First-principles data

At the PBE level, a (100)-oriented surface of PtBi2 (I4/mmm, tetragonal) (6.8 Å thick film) shows a N(E) within ~0.2 eV of EF of 0.632 states/eV per atom.